crystal  symmetry  system  functional  remark  result
trigonal Ag₃NaK₂C₆N₆  P3̄1m  neutral missing N atom, 36-site supercell  PBEsol+SOC  -  net spin moment of the cell 2.997 μB; largest orbital moment on one atom, in size 0.002 μB
L1₁-ordered CuPt  -  Pb-for-Cu substitution, substituted fraction x = 1/16  TASK  -  density of states within about 0.4 eV of the Fermi level 0.433 states/eV per atom
trigonal Al₂Ti₆O  P3̄m1  (0001) surface plane, 13.9 Å thick film  vdW-DF-C09  doubtful: it includes the strain energy of another functional's geometry  surface energy 2.66 J/m2
tetragonal Be₄RbAs₃  P4/mmm  neutral missing Be atom, 32-site supercell, all Δμ = 0 relative to the elemental phases  r2SCAN meta-GGA  doubtful  formation energy 1.11 eV
monoclinic In₈Ag₄La  C2/m  -  WC  -  density of states within about 0.4 eV of the Fermi level 0.363 states/eV per atom
monoclinic Ga₄Ag₂Sc₃  C2/m  (001) surface plane, 7.3 Å thick film  HSE06 hybrid DFT  doubtful: it includes the strain energy of another functional's geometry  surface energy 1.17 J/m2
rhombohedral MnO  R3̄m  Fe-for-Mn substitution, -3.6% biaxial strain in the (0001) plane, 1/14 doping  r2SCAN meta-GGA  doubtful: it includes the strain energy of another functional's geometry  substitution energy 1.58 eV
trigonal AlCo₄W  P3̄m1  (101̄0) surface plane, 8.0 Å thick film  WC  doubtful: it includes the strain energy of another functional's geometry  surface energy 2.79 J/m2
TiTa2Nb6  C2/m  -  DFT (PBEsol)  -  volume 17.4 Å³/atom
trigonal MoTaAs₂  P3̄m1  -  r²SCAN+SOC  -  density of states within about 0.4 eV of the Fermi level 0.436 states/eV per atom
monoclinic SnIn₉Au₅  Cm  -  HSE06 hybrid DFT  -  density of states within about 0.4 eV of the Fermi level 0.305 states/eV per atom
Mg2SnSiP4  I-4  (100) surface, 5.8 Å film  HSE06 hybrid DFT  -  mean distance to the nearest neighbour 2.356 Å; distance between the film's outermost nuclei 5.517 Å; shortest distance between two atoms 2.232 Å
Mo₆WTa₂  -  (100)-oriented film, thickness t ≈ 12 Å (ordered-cell indices), Nb substitution at the outermost Mo sites  r2SCAN meta-GGA  -  work function 3.54 eV
Ru3RhAl8  Immm  -  SevenNet-l3i5 (machine-learned potential)  -  shear modulus (Hill average) 32.94 GPa; Young's modulus (Hill average) 91.79 GPa; highest zone-centre vibration of the computed cell 429.4 cm⁻¹; Poisson's ratio (Hill average) 0.393; longitudinal speed of sound in a polycrystal 5.542 km/s; transverse speed of sound in a polycrystal 2.325 km/s
Al2Te5  C2/m  sheet, 2 layers  r²SCAN+D3(BJ)  -  ionization energy 5.03 eV
Zn2Pt16Si9  P1  far pair  SevenNet-l3i5 (machine-learned potential)  doubtful: the cells may differ in a second way, such as a distortion that only some of them made, so their differences needn't come from the stated change  interaction energy of the pair (negative for attraction) -0.373 eV